Computed values

Ge$_7$Si (#38), strained +6.75% in shear between [001] and [100]
functional: revPBE
E$_{strain}$: 17.67 meV/atom
shear stress component: 3.542 GPa

MgO$_4$Zn$_3$ (#8), under biaxial strain of -2.4% in the (100) plane
functional: MACE-MPA-0 (machine-learned potential)
E$_{strain}$: 9.838 meV/atom
average in-plane stress (σ$_{xx}$ + σ$_{yy}$)/2 (tensile > 0): -5.448 GPa

Li2ZrF6 (P-31m), -0.5% biaxial strain in the (0001) plane
functional: PBEsol
E$_{strain}$: 0.184 meV/atom
average in-plane stress (σ$_{xx}$ + σ$_{yy}$)/2 (tensile > 0): -0.518 GPa

GeSc$_2$SeTe$_3$ (#44), +1.6% [010] uniaxial strain, lateral dimensions fixed
functional: PBEsol
E$_{strain}$: 2.506 meV/atom
uniaxial normal stress (compression negative): 2.035 GPa

O$_8$Sn$_3$Ti (#71), -4.5% strain applied along the [100] axis
functional: rigid-ion Morse (force field)
E$_{strain}$: 28.86 meV/atom
uniaxial normal stress (compression negative): -18.07 GPa

B$_4$OsRu (#25), under biaxial strain of +2% in the (001) plane, other dimensions fixed
functional: MACE-MPA-0 (machine-learned potential)
E$_{strain}$: 13.89 meV/atom
average in-plane stress (σ$_{xx}$ + σ$_{yy}$)/2 (tensile > 0): 11.60 GPa

NiSi$_2$Ti (#123), under biaxial strain of -2% in the (001) plane
functional: PET-OMat-S (machine-learned potential)
E$_{strain}$: 7.633 meV/atom
average in-plane stress (σ$_{xx}$ + σ$_{yy}$)/2 (tensile > 0): -5.016 GPa

C$_6$PbSi$_5$ (#156), under biaxial strain of -3.6% in the (0001) plane
functional: PBE
E$_{strain}$: 47.86 meV/atom
average in-plane stress (σ$_{xx}$ + σ$_{yy}$)/2 (tensile > 0): -19.36 GPa

AlH3 (R-3c), -0.8% biaxial strain in the (0001) plane
functional: PBE
E$_{strain}$: 0.163 meV/atom
average in-plane stress (σ$_{xx}$ + σ$_{yy}$)/2 (tensile > 0): -0.381 GPa

TiBiFe2O6 (R3), -2.25% uniaxial strain along [11-20], other dimensions held
functional: PET-OMat-S (machine-learned potential)
E$_{strain}$: 4.710 meV/atom
uniaxial normal stress (compression negative): -5.632 GPa

CsCl-type RuSi, under biaxial strain of -2% in the (001) plane
functional: PBEsol
E$_{strain}$: 19.49 meV/atom
average in-plane stress (σ$_{xx}$ + σ$_{yy}$)/2 (tensile > 0): -12.65 GPa

AlInN$_5$Sc$_3$ (#160), under biaxial strain of +3.6% in the (0001) plane
functional: PET-OMat-S (machine-learned potential)
E$_{strain}$: 38.44 meV/atom
average in-plane stress (σ$_{xx}$ + σ$_{yy}$)/2 (tensile > 0): 14.37 GPa

InGaZnO4 (R3m), -1.5% uniaxial strain along [0001]
functional: PET-OMAD-S (machine-learned potential)
E$_{strain}$: 1.429 meV/atom
uniaxial normal stress (compression negative): -2.602 GPa

C$_6$Si$_5$Sn (#8), under biaxial strain of +2.4% in the (001) plane
functional: PET-OMAD-S (machine-learned potential)
E$_{strain}$: 14.71 meV/atom
average in-plane stress (σ$_{xx}$ + σ$_{yy}$)/2 (tensile > 0): 8.488 GPa

AlC$_2$GaW$_4$ (#187), +1% [0001] uniaxial strain, lateral dimensions fixed
functional: CHGNet 0.3.0 (machine-learned potential)
E$_{strain}$: 0.805 meV/atom
uniaxial normal stress (compression negative): 2.103 GPa

GeSbScTe$_4$ (#160), under biaxial strain of +0.8% in the (0001) plane
functional: LDA
E$_{strain}$: 0.793 meV/atom
average in-plane stress (σ$_{xx}$ + σ$_{yy}$)/2 (tensile > 0): 0.609 GPa

Ag$_2$CuNi$_3$Sn$_2$ (#25), under biaxial strain of +3% in the (001) plane, other dimensions fixed
functional: MACE-MPA-0 (machine-learned potential)
remark: doubtful: it relaxed to a cell whose proportions differ from the given one's by over 8%
E$_{strain}$: 16.03 meV/atom
average in-plane stress (σ$_{xx}$ + σ$_{yy}$)/2 (tensile > 0): 5.158 GPa

sphalerite TeZn, under biaxial strain of +2% in the (111) plane, other dimensions fixed
functional: PET-OMat-S+D3(BJ) (machine-learned potential)
E$_{strain}$: 7.758 meV/atom
average in-plane stress (σ$_{xx}$ + σ$_{yy}$)/2 (tensile > 0): 2.133 GPa

AsHo (#225), under biaxial strain of -1.5% in the (110) plane
functional: PET-OMat-S (machine-learned potential)
remark: not the ground state
E$_{strain}$: 5.529 meV/atom
average in-plane stress (σ$_{xx}$ + σ$_{yy}$)/2 (tensile > 0): -2.475 GPa

MoS$_2$Te$_2$W, freestanding sheet, in-plane ε$_{xx}$ = ε$_{yy}$ = +1.2%
functional: Stillinger-Weber (force field)
E$_{strain}$: 3.208 meV/atom
average in-plane stress σ$_{2D}$ (+ tensile, − compressive): 1.276 N/m

AlLa$_2$O$_6$Sc (#87), under biaxial strain of +3% in the (001) plane
functional: r2SCAN
E$_{strain}$: 19.57 meV/atom
average in-plane stress (σ$_{xx}$ + σ$_{yy}$)/2 (tensile > 0): 8.435 GPa

orthorhombic La$_2$O$_7$Ti$_2$ (#36), -3.6% [010] uniaxial strain, lateral dimensions fixed
functional: PBEsol
E$_{strain}$: 11.92 meV/atom
uniaxial normal stress (compression negative): -8.710 GPa

I$_3$In$_4$Sb$_3$ (#10), under biaxial strain of -1.5% in the (001) plane
functional: PET-MAD-S 1.6 (machine-learned potential)
E$_{strain}$: 2.385 meV/atom
average in-plane stress (σ$_{xx}$ + σ$_{yy}$)/2 (tensile > 0): -0.744 GPa

Ca$_3$MnO$_4$ (#12), under biaxial strain of +0.5% in the (010) plane
functional: PET-OMat-S+D3(BJ) (machine-learned potential)
E$_{strain}$: 0.457 meV/atom
average in-plane stress (σ$_{xx}$ + σ$_{yy}$)/2 (tensile > 0): 1.117 GPa

GeSc$_2$Te$_4$ (#119), under biaxial strain of +2.4% in the (001) plane
functional: MACE-MPA-0 (machine-learned potential)
E$_{strain}$: 10.91 meV/atom
average in-plane stress (σ$_{xx}$ + σ$_{yy}$)/2 (tensile > 0): 2.335 GPa

BaMnSb2 (I4/mmm), -0.75% uniaxial strain along [001]
functional: MACE-MPA-0 (machine-learned potential)
E$_{strain}$: 0.256 meV/atom
uniaxial normal stress (compression negative): -0.345 GPa

Li$_2$N$_2$Sn (#164), strained +3.38% in shear between [0001] and [1-100]
functional: MACE-MPA-0 (machine-learned potential)
E$_{strain}$: 2.691 meV/atom
shear stress component: 2.458 GPa

Ge$_2$Si$_3$Sn (#44), under biaxial strain of +2.4% in the (001) plane, other dimensions fixed
functional: GFN1-xTB (tight binding)
E$_{strain}$: 13.37 meV/atom
average in-plane stress (σ$_{xx}$ + σ$_{yy}$)/2 (tensile > 0): 3.430 GPa

GeO$_6$Si$_2$ (#21), +2% strain applied along the [100] axis
functional: rigid-ion Morse (force field)
E$_{strain}$: 2.192 meV/atom
uniaxial normal stress (compression negative): 2.379 GPa

Li2BiNbO6 (R3), +2% biaxial strain in the (10-10) plane, other dimensions held
functional: MACE-MPA-0+D3(BJ) (machine-learned potential)
E$_{strain}$: 7.156 meV/atom
average in-plane stress (σ$_{xx}$ + σ$_{yy}$)/2 (tensile > 0): 4.847 GPa

GeO$_4$Zr (#166), strained +2.4% in shear between [1-100] and [0001]
functional: PET-MAD-S 1.6 (machine-learned potential)
E$_{strain}$: 0.331 meV/atom
shear stress component: 0.356 GPa

HfO$_6$Pb$_2$Ti (#87), under biaxial strain of +1.6% in the (001) plane, other dimensions fixed
functional: PBE
E$_{strain}$: 7.655 meV/atom
average in-plane stress (σ$_{xx}$ + σ$_{yy}$)/2 (tensile > 0): 5.542 GPa